Calculated properties

Compound & Symmetry & System & Theory & Remark & Result \\
\hline
a 6-atom Ni cluster on hydroxylated monoclinic HfO2(-111), with 2.3 terminal OH and 2.3 bridging OH per nm² & - & lowest form found, unreacted with the surface & rev-vdW-DF2 & the same calculation in r2SCAN+rVV10 missed its lab check; the program warned about an electronic state & E_b/n relative to isolated adatoms (positive = attractive) 0.35 eV; detachment energy of one atom to an isolated adatom 0.70 eV; energy per metal atom referenced to the bulk phase of the metal 1.54 eV; binding energy per atom relative to free atoms (positive = bound) 3.33 eV; reaction energy for dissociation into adsorbed fragments of 4 and 2 atoms 1.62 eV \\
hydroxylated α-cristobalite SiO2(101) (single silanols, 4.9 OH/nm²) & - & band of the antisymmetric deformation of CH3 bonded to N (12 modes per cell) at the reacting site after the step Al-O-H* + Hf(NMe2)4 → Al-O-Hf(NMe2)3* + HNMe2 (earlier: AlMe3 monomer binds at O-H and loses Me as CH4, then H2O replaces the grafted group's Me with OH, releasing CH4 (twice)), 1.6 nm² cell & r2SCAN+rVV10 & not checked against measurements; the product may have lower forms & IR intensity per cell from the dynamic dipole normal to the surface 30 km/mol \\
MoO2Cl2(ads) on C2H5-precovered Mo(110) with a C2H5 areal density of 3.6 × 10^14 cm⁻² & - & 1.12 nm² cell & optB88-vdW//rev-vdW-DF2 & the same calculation in rev-vdW-DF2 missed its lab check on clean surfaces; the layer rearranges into a higher form than its reference, and a lower one may exist; it may split as it lands & coverage-induced change in adsorption energy from the clean surface (positive if weaker) 0.21 eV \\
Ti(OH)2F–OTi(OH)3 + H2O (aqueous Ti–O cleavage, TiO2 cluster model) & - & 3 further explicit waters, in pure water, hydrolysis & LC-ωPBE-D3(BJ)/SMD//B3LYP-D4 & this method missed its lab check; the change with temperature is unreliable; the metal has fewer neighbors than in many solids, so may react far more easily than its film; the metal may hold too few waters; ωB97M-V's barriers on metals are below measured ones; forms with a further bridge, which can be much lower, were left out & log₁₀(k_TST/s⁻¹) per bond (pure H₂O, 80 °C) 7.4; log₁₀(k_TST/s⁻¹) per bond (pure H₂O, 160 °C) 6.5 \\
hydroxyl-covered (0001) face of alpha-Al2O3 with 15.3 bridged OH groups/nm² & - & band of the bend of OH bonded to two Al and Ru (the lower in wavenumber of 2 such; one mode per cell) at the reacting site after the step Ru(chd)(CO)3 → Ru(chd)(CO)2* + CO (chd = 1,3-cyclohexadiene), 1.4 nm² cell & r2SCAN+rVV10 & such values missed their lab check in r2SCAN+rVV10; the product may have lower forms & wave number (harmonic) 872 1/cm \\
glassy As2Se3 & - & reaction As-Se + HCl → As-Cl + H-Se of one molecule with one As-Se bond, at one 2.41 Å bond picked as typical, with the attacked As bonded to 3 Se, and the leaving Se to 2 As at an angle of 93° to the bond & r2SCAN+rVV10 & not checked against measurements; a learned potential made the glass & relative energy ΔE of the reactant complex (free gas + empty glass = 0) 0.96 eV \\
W on Si's site near the interface of pseudomorphic Si0.75Ge0.25 on Si(001) & - & 2.1 Å into the Si0.75Ge0.25 from interface 1, at a site bonded to 4 Si & HSE06 & one site in one model & net magnetic moment (spin only) in charge state -1 1 μ_B; nearest-neighbour distance of the W atom (W–Si), q = -1 2.405 angstrom; net atomic charge on the W atom from IAO population analysis, charge state -1 0.19 e; Hirshfeld spin moment of the W atom carrying the most spin, charge state -1 0.81 μ_B \\
beta-gallium(III) oxide & - & Be–S defect pair (BeGa–SO), in its lowest form at each charge & HSE06 & not checked against measurements & ΔV_rel (q = +1, E_F = E_V) 1.5 Å^3; V_rel (q = +1, E_F = CBM) 8.9 Å^3; change in formation energy per unit tensile biaxial strain in the (001) plane for charge state +1 with the Fermi level at the valence band maximum 82 meV/%; dE_f/dε (uniaxial stress ∥ [100], tensile ε > 0, q = +1, E_F = E_VBM) 71 meV/% \\
cubic yttria & Ia-3 & Al–Ge defect pair (AlY–GeY), charge 0, spin 1/2, on the Y site with 6 O at a mean 2.28 Å and the Y site with 6 O at a mean 2.28 Å, about C1 symmetry, nucleus: O with 3 Y at 2.16 to 2.23 Å, 2.63 Å from the atom with the most spin & r2SCAN on HSE06 geometries & this charge is never the stable one; in a test radical the isotropic part was over 25% off the all-electron value & a_iso(¹⁷O) -44.3 MHz; electron–nuclear dipolar coupling constant T for ¹⁷O (A∥ = A_iso + 2T) -10.1 MHz \\
2H-tungsten disulphide & - & W-site Pd (PdW) & DD-RSH-CAM & unreliable, as a larger cell changes the relaxation energy greatly & relaxation energy E_rel (electron capture, initial charge 0) 0.15 eV \\
polar o-phase (Pca21) ZrO2 (100) film with 6 layers of metal ions and vacuum on both sides & - & polar axis c, 1×2 cell, bare, doped with 1 Be for Zr and 1 O vacancy per 51 Å² cell, dopants in the middle layers & r2SCAN+rVV10 & not checked against measurements; the doped film is only metastable; includes a rearrangement of a face & E_sol per Be (wurtzite BeO → monoclinic ZrO2) 2.368 eV per Be; absolute change in vacuum-level offset upon doping 0.22 eV \\
reaction Ru(PhEt)(chd)* → Ru(chd)* + PhEt* on Ru(10-15) precovered with 5.9 CO per nm² & - & 1.69 nm² cell, PhEt: ethylbenzene, chd: 1,3-cyclohexadiene & harmonic transition-state theory on RPBE//rev-vdW-DF2 & a bond is so stretched that an adsorbate may be little more than its pieces; an adsorbate's ring lies on the surface, and has nearly left its metal; may be too fast, as any rise to the separated fragments isn't counted; the reactant is unbound in this method, so this means little & log10 of the forward rate constant in s⁻¹ at 200 °C 12.4; log10 of the forward rate constant in s⁻¹ at 300 °C 12.5; log10 of the forward rate constant in s⁻¹ at 400 °C 12.6 \\
Ir(cyclohexa-1,3-diene)_ads + O_ads → Ir_ads + cyclo[CH(O)CHCH2CH2CHCH]_ads on the (100) facet of iridium & - & chd: 1,3-cyclohexadiene & optB88-vdW//rev-vdW-DF2 & the same calculation in rev-vdW-DF2 missed its lab check; the saddle is only one stage's, and another may be higher; DFT didn't follow the whole path & reaction barrier referenced to the separately adsorbed reactants 2.04 eV \\
Si4O5N2 on (001) silicon & - & N atom (bonded to 3 Si at 1.75 to 1.88 Å; 2.9 Å from the defect's centre; 2.0 Å into the amorphous Si4O5N2 from the interface) at an N vacancy (charge 0; spin moment 1 μB; 1.6 Å into the amorphous Si4O5N2 from the interface) in a stack & PBEsol ΔSCF on HSE06 geometries & atoms' shifts narrowly missed their lab check; one small model of the interface; the mean of any spin-split line; the carrier is trapped on other atoms nearby & N 1s core-level shift relative to the same atom in the defect-free structure 0.07 eV \\
isolated Ta adatom on Al(111) under 1.5% biaxial tensile strain & - & - & transition-state theory on PBEsol with r2SCAN+rVV10's prefactor & not checked against measurements; the adatom is metastable, as it's lower once it enters or rearranges the surface & jump rate per path along the easiest diffusion direction at 25 °C 1.4e+08 s⁻¹; jump rate per path along the easiest diffusion direction at 100 °C 9.5e+08 s⁻¹; jump rate per path along the easiest diffusion direction at 250 °C 8.7e+09 s⁻¹; jump rate per path along the easiest diffusion direction at 400 °C 3e+10 s⁻¹ \\
non-crystalline In2O3 & - & In atom (with a share of the trapped electrons; neighbours O at 2.07, 2.12, 2.17 and 2.50 Å; nearest metal In at 2.89 Å; 1.9 Å from the defect) at an O vacancy with one H 3.3 Å away (charge -1; as H on metal; the missing O was bonded to 3 In; the metals nearest to the vacant site are In at 1.4 Å, In at 1.9 Å, In at 2.3 Å, In at 3.1 Å and In at 3.8 Å) & r²SCAN & such values missed their lab check, which had only other elements; a learned potential made the glass; metals trap two of the electrons, and in HSE06 such forms are almost never as stable as charge +1; the sign means little, as η is near 1 & QCC C_Q for In-115 -157 MHz; asymmetry η_Q of the quadrupole coupling tensor 0.97 \\